Calculated properties

At the PBE level, a (100) slab of CuSnO₂ [P4/nmm] (3.8 Å thick film) (remark: doubtful: it includes the strain energy of another functional's geometry) shows a specific surface energy of 0.35 J/m2.
According to MACE-MPA-0 (machine-learned potential), a (112̄0) slab of ordered CuIn₀.₅Ga₀.₅O₂ [P3̄m1] (7.8 Å thick film) has a specific surface energy of 0.74 J/m2.
According to r²SCAN, the (11-20) surface of ZnSnBi2 [R3m] (6.9 Å film) (remark: doubtful: it includes the strain energy of another functional's geometry) has a specific surface energy of 0.40 J/m2.
According to LDA, a (100) slab of orthorhombic nickel germanide (10.6 Å thick film) has a specific surface energy of 2.33 J/m2.
According to optB88-vdW, a (101̄0) slab of Zr₂NbN₃ [P3̄m1] (8.3 Å thick film) (remark: doubtful: it includes the strain energy of another functional's geometry) has a specific surface energy of 2.76 J/m2.
According to PBEsol, the (001) surface of rock-salt ScN [Fm-3m] (4.5 Å film) has a specific surface energy of 1.34 J/m2.
At the PBEsol level, a (112̄0) slab of RuCuAl₄ [R3̄m] (8.1 Å thick film) shows a specific surface energy of 1.52 J/m2.
At the LDA level, a (110) slab of Heusler MnNi₂Sb (8.3 Å thick film) shows a specific surface energy of 1.28 J/m2.
At the PBE level, the (100) surface of WMoN2 [Imm2] (4.3 Å film) shows a specific surface energy of 1.94 J/m2.
At the PET-OMat-S (machine-learned potential) level, a (110) slab of MgHf₂N₃I [P4/mmm] (9.0 Å thick film) shows a specific surface energy of 0.45 J/m2.
At the PET-MAD-S 1.6+D3(BJ) (machine-learned potential) level, a (010) slab of ordered In₀.₂Ga₀.₄Al₀.₄As [Cm] (8.2 Å thick film) shows a specific surface energy of 0.85 J/m2.
At the r²SCAN level, the (001) surface of IrTe2 [C2/m] (9.0 Å film) (remark: doubtful: it includes the strain energy of another functional's geometry) shows a specific surface energy of 0.82 J/m2.
At the PET-OMAD-S (machine-learned potential) level, a (001) slab of magnesium acetylide (MgC₂) [I4/mmm] (14.1 Å thick film) shows a specific surface energy of 1.06 J/m2.
At the PBE level, a (110) slab of ordered Hf₀.₅Ti₀.₅GeSi [F222] (8.7 Å thick film) shows a specific surface energy of 1.80 J/m2.
At the PBEsol level, a (001) slab of baddeleyite titania (9.9 Å thick film) (remark: doubtful: the reference from which the result counts may be unsound) shows a specific surface energy of 0.93 J/m2. Measurements on TiO2 (rutile, P42/mnm) find a mean surface energy of 2.2 J/m² (anhydrous surface).
At the PET-OMat-S (machine-learned potential) level, a (010) slab of ordered Na₀.₅Li₀.₅Ga₄ [C2/m] (8.4 Å thick film) shows a specific surface energy of 0.50 J/m2.